Computed values

β-Si3N4(0001) with mixed NH2 (6.0 per nm²) and NH (6.0 per nm²) termination, reaction N-SiH2(NEt2)* + NH3 → N-SiH2(NH2)* + HNEt2 (co-reactant's ligand exchange; following N-H* + SiH2(NEt2)2 → N-SiH2(NEt2)* + HNEt2; the grafted Si is bonded to one NH of the surface), 1.50 nm² simulation cell by r²SCAN+rVV10 (remark: this method missed its lab check on barriers) => activation barrier from the adsorbed state 1.42 eV, ΔE_TS with reactants at infinite separation as reference 1.11 eV, reverse barrier from the adsorbed products 1.32 eV, ΔE‡_overall, largest rise from any state to a subsequent one, desorption step included 1.42 eV
O vacancy with added S near the amorphous Al2O3/amorphous InGaZnO4 interface, z = 5.1 Å into amorphous Al2O3, with z = 0 at interface 1 by DFT-HSE06 (remark: one site in one model; one charge is only metastable; includes a wider rearrangement of the stack; this method missed its lab check) => (+4/+3) charge transition level above the a-InGaZnO4 VBM 2.75 eV
gas-phase dissociative electron attachment e⁻ + InMe(O2CH) → InMe + O2CH⁻ by ωB97M-V//ωB97X-D3(BJ) (remark: not checked against measurements) => reaction threshold energy from thermochemistry at 0 K -0.46 eV
amorphous mixed oxide of indium, gallium and zinc in the atomic proportions 4:2:3, Ga atom (bonded to 4 O; 3.99 Å from the defect) at interstitial H (charge +1; as a hydroxyl; nearest metals Zn at 2.4 Å, In at 2.5 Å, Zn at 2.6 Å, In at 2.7 Å and Ga at 3.0 Å) by LAK on r²SCAN geometries (remark: such values missed their lab check; a learned potential made the glass; the sign means little, as η is near 1) => ⁷¹Ga C_Q 5.7 MHz
gas-phase DEA reaction MoClI + e⁻ → MoI⁻ + Cl by ωB97M-V//ωB97X-D3(BJ) (remark: not checked against measurements) => reaction threshold energy from thermochemistry at 0 K 2.46 eV
amorphous mixed oxide of indium, gallium and zinc in the atomic proportions 4:1:1, O atom (bonded to 3 In and 1 Zn; 3.79 Å from the defect) at an O vacancy holding one H (charge -1; as H on metal; the missing O was bonded to 2 In, 1 Ga and 1 Zn; nearest metals Zn at 1.8 Å, In at 1.8 Å, Zn at 2.5 Å, In at 2.7 Å and In at 3.5 Å) by DFT-r2SCAN (remark: not checked against measurements; a learned potential made the glass; it may ionize in a larger cell; metals trap two of the electrons, and in HSE06 such forms are almost never as stable as charge +1; without the cell's charged background, about 0.2 eV higher per unit of positive charge; with the core hole its sign may differ) => initial-state O 1s binding energy relative to the average for oxygen in the defect-free film -0.16 eV, O 1s binding energy shift in the initial-state approximation, relative to the same atom without the defect 0.01 eV
H-terminated Si(100)-(2×1) (one H per dimer atom), band of the rock of CH2 bonded to C and Si (mixed with the rock of CH2 bonded to two C; one mode per cell) at the reacting site after the step Si-H* + Si(nPr)Cl3 → Si-Si(nPr)Cl2* + HCl, slab model with a cell area of 1.2 nm² by DFT-PBEsol (remark: not checked against measurements; the product may have lower forms; rough, from few k-points) => infrared intensity per cell, sum of the two in-plane polarizations 9.6 km/mol
the gas-phase ion-pair formation e⁻ + Mo(O)Me → MoMe⁺ + O⁻ + e⁻ by PBE0-D3(BJ)//ωB97X-D3(BJ) (remark: not checked against measurements) => reaction threshold energy from thermochemistry at 0 K 11.78 eV
the aqueous cleavage of the Si-N bond of Si(NH2)3-NHSi(OH)3 (a cluster model of silicon nitride) by HF with H3O⁺, 3 further explicit waters, etchant at 1 mol/L, its parts already together, associative path by ωB97M-V/SMD//B3LYP-D4 (remark: this method missed its lab check; probably overstates the barrier, as another protonated group would leave first; another path, with a much lower barrier, may be taken instead; ωB97M-V's Si-N barriers are far below those from measured etch rates) => ΔG‡(25 °C, largest rise from reactants or any earlier minimum) 73.5 kJ mol⁻¹, log10 of the Eyring rate constant per bond (s⁻¹) at 25 °C and 1 M preassociated etchant -0.1
α-quartz SiO2, oxygen interstitial, spin state with total moment 1 μB for defect charge -1 and 0 μB for defect charge -2, metastable form of the defect at charge -2 by DFT-r2SCAN => total mass-weighted distortion ΔQ (-1/-2) 3.96 amu^½ Å, ΔR_max between charge states -1 and -2 0.58 Å
amorphous Ta2O5 surface bearing 4.7 OH groups per nm², MoCl5 adsorbed on a full inhibitor layer of ethanol (bound by EtOH + OH* → C2H5O* + H2O; 4.7 per nm²), less one molecule per cell,, 1.27 nm² periodic slab model by r²SCAN+rVV10 (remark: not checked against measurements; it binds more strongly between the inhibitors; one patch of a glass that a learned potential made; the slab has a lower form) => E_ads of the molecule (negative = bound) -1.17 eV
SiCl4 adsorbed on bare In0.5Ga0.5As(110), coverage 0.69 per nm², intact by r²SCAN+rVV10 (remark: this method missed its lab check; the alloy is an ordered stand-in; at best metastable, as a reacted form is lower in r2SCAN+rVV10) => binding energy to the surface (negative if bound) -0.50 eV